First-principles data

Formula & Symmetry & System & Theory & Remark & Result \\
\hline
VTiHf$_{2}$N$_{4}$ & P2/m, no. 10 & Bi substituting for vanadium ($\mathrm{Bi_{V}}$), 1 in 4 & DFT (r2SCAN) & - & density of states within about 0.4 eV of the Fermi level 0.301 states/eV per atom; spin polarisation near the Fermi level -16.15 %; net spin moment of the cell 0.727 μB; largest spin moment on one atom 1.866 μB \\
SnGe$_{7}$C$_{4}$ & Cm, no. 8 & Al substituting for Ge (AlGe) (site 1 of 7), 1 in 21 & DFT (PBEsol) & - & lattice constant a 13.43 Å; lattice constant b 3.442 Å; lattice constant c 8.598 Å; mean distance from the doped site to its 2 nearest neighbours 2.069 Å; change in volume per atom -0.221 % \\
WSSe & P$\bar{3}$m1, no. 164 & isolated sheet, 2 layers & PBE+D3(BJ) & doubtful & electron affinity 3.3 eV \\
Sb$_{4}$Se$_{3}$Te$_{3}$ (010) surface & C2/m, no. 12 & 8.3 Å film & r²SCAN+D3(BJ) & doubtful: it includes the strain energy of another functional's geometry & surface energy 0.3 J/m² \\